## CrO<sub>3</sub> (chromium trioxide) in Ama2, vacancy on the O sublattice (V<sub>O</sub>), Wyckoff position 4b at (0.25, 0.28, 0.13)
HSE06 results
remark: further charges may be stable
transition level above valence band (+2/+1): 0.84 eV
transition level below conduction band (+2/+1): 2.58 eV

## Zn2P2S6 in C2/m, S vacancy, site 8j at 0.25 0.33 0.25
HSE06 results
transition level above valence band (+2/0): 0.24 eV
transition level below conduction band (+2/0): 2.93 eV

## Au2 O4 Sr1 in I4<sub>1</sub>/a, vacancy on the Sr sublattice (V<sub>Sr</sub>)
HSE06 results
remark: further charges may be stable
transition level above valence band (-1/-2): 0.99 eV
transition level below conduction band (-1/-2): 2.26 eV

## Cs3 O8 P2 Y1 in P2<sub>1</sub>, vacancy on the O sublattice (V<sub>O</sub>), at (0.43, 0.32, 0.99), Wyckoff 2a
HSE06 results
remark: further charges may be stable
transition level above valence band (+2/0): 2.84 eV
transition level below conduction band (+2/0): 3.42 eV